First-principles data

Crystal	Space group	Case	Theory	Remark	¹⁹F isotropic hfc constant [MHz]	Anisotropic hf coupling A_aniso of ¹⁹F (A∥ = A_iso + 2A_aniso) [MHz]
quartz (SiO2)	P3_221	fluorine at an interstitial site paired with an arsenic dopant on a silicon site (F_i–As_Si), charge -1, spin 1/2, about C1 symmetry, nucleus: F with 1 As at 1.84 Å, part of the defect, 1.84 Å from the atom with the most spin	PBEsol on HSE06 geometries	this charge is never the stable one; in a test radical the isotropic part was over 25% off the all-electron value	252	160
4H-SiC	P63mc	B on C's site next to interstitial F, 4H polytype, charge +1, spin 1/2, on the quasi-cubic site of C, about Cs symmetry, nucleus: F with 1 B at 1.43 Å and 1 Si at 1.68 Å, part of the defect, 1.43 Å from the atom with the most spin	r²SCAN on HSE06 geometries	in a test radical the isotropic part was over 25% off the all-electron value	233	69.1